We ran r²SCAN with HSE06 band edges on Nb/Ge(100) (remark: this method failed a lab check: a barrier's change between two contacts on one III–V crystal; this method failed a lab check: a barrier's change between two nitrides or other such compounds on Si or Ge) and found that its electron injection barrier is 0.492 eV and its hole injection barrier is 0.161 eV.
When Cr on CdSe(0001) is calculated with r²SCAN with HSE06 band edges (remark: this method failed a lab check: a barrier's change between two contacts on one III–V crystal; this method failed a lab check: a barrier's change between two nitrides or other such compounds on Si or Ge), the electron injection barrier is -0.635 eV and the hole injection barrier is 2.05 eV.
When Pm-3m RuAl(110) on Im-3m W(110) is calculated with r²SCAN+rVV10, the work of separation per unit area is 5.39 J/m^2, the minimum interfacial distance is 2.44 angstrom and the Φ(RuAl) − Φ(W) is -0.169 eV.
When the AlAs1−xSbx (x = 0.25)/InxAl1−xAs (x = 0.3125) heterojunction on In0.4375Al0.5625P(110) is calculated with HSE06 + spin-orbit coupling, the CBO (In0.3125Al0.6875As − AlAs0.75Sb0.25) is 0.131 eV, the VBO (AlAs0.75Sb0.25 − In0.3125Al0.6875As) is 0.161 eV, the calculated energy gap of AlAs0.75Sb0.25 is 1.25 eV and the calculated energy gap of In0.3125Al0.6875As is 1.55 eV.